crystal & system & method & remark & result \\
\hline
a 5-layer stack of WS2 in AbA BcB CbC AcA CaC stacking & sites lettered from the bottom, anions in capitals & HSE06 on r2SCAN+rVV10 geometries & not checked against measurements & conduction band minimum relative to the vacuum above (at K) -3.803 eV; share of the conduction band minimum on layer 1 from the bottom 0.00 %; share of the conduction band minimum on layer 2 from the bottom 0.00 %; share of the conduction band minimum on layer 3 from the bottom 0.00 %; share of the conduction band minimum on layer 4 from the bottom 100 %; share of the conduction band minimum on layer 5 from the bottom 0.00 % \\
a 5-layer stack of BN in Ab Bc Ca Ac Ba stacking & sites lettered from the bottom, anions in capitals & HSE06 on r2SCAN+rVV10 geometries & not checked against measurements & conduction band minimum relative to the vacuum above (at M) -1.164 eV; share of the conduction band minimum on layer 1 from the bottom 3 %; share of the conduction band minimum on layer 2 from the bottom 15 %; share of the conduction band minimum on layer 3 from the bottom 39 %; share of the conduction band minimum on layer 4 from the bottom 34 %; share of the conduction band minimum on layer 5 from the bottom 8 % \\
a 5-layer stack of WSe2 in AbA CaC AbA CaC AcA stacking & sites lettered from the bottom, anions in capitals & HSE06 on r2SCAN+rVV10 geometries & not checked against measurements & conduction band minimum relative to the vacuum above (at 0.53 of the way from Γ to K) -3.585 eV; share of the conduction band minimum on layer 1 from the bottom 6 %; share of the conduction band minimum on layer 2 from the bottom 20 %; share of the conduction band minimum on layer 3 from the bottom 25 %; share of the conduction band minimum on layer 4 from the bottom 33 %; share of the conduction band minimum on layer 5 from the bottom 16 % \\
5-layer stack of GaS in AbbA BccB CaaC AbbA BccB stacking & stacking written from the bottom layer up, anion sites capitalized & r2SCAN+rVV10 & not checked against measurements & conduction band minimum relative to the vacuum above (at M) -3.925 eV; share of the conduction band minimum on layer 1 from the bottom 10 %; share of the conduction band minimum on layer 2 from the bottom 30 %; share of the conduction band minimum on layer 3 from the bottom 34 %; share of the conduction band minimum on layer 4 from the bottom 21 %; share of the conduction band minimum on layer 5 from the bottom 6 % \\
5-layer stack of MoS2 in AbA BcB CaC AbA BaB stacking & stacking written from the bottom layer up, anion sites capitalized & r2SCAN+rVV10 & not checked against measurements & conduction band minimum relative to the vacuum above (at K) -4.551 eV; share of the conduction band minimum on layer 1 from the bottom 100 %; share of the conduction band minimum on layer 2 from the bottom 0.00 %; share of the conduction band minimum on layer 3 from the bottom 0.00 %; share of the conduction band minimum on layer 4 from the bottom 0.00 %; share of the conduction band minimum on layer 5 from the bottom 0.00 % \\
5-layer stack of GaSe in AbbA BccB AbbA BccB AbbA stacking & stacking written from the bottom layer up, anion sites capitalized & rev-vdW-DF2 with spin-orbit coupling & not checked against measurements & conduction band minimum relative to the vacuum above (at Γ) -4.412 eV; share of the conduction band minimum on layer 1 from the bottom 16 %; share of the conduction band minimum on layer 2 from the bottom 22 %; share of the conduction band minimum on layer 3 from the bottom 25 %; share of the conduction band minimum on layer 4 from the bottom 22 %; share of the conduction band minimum on layer 5 from the bottom 16 % \\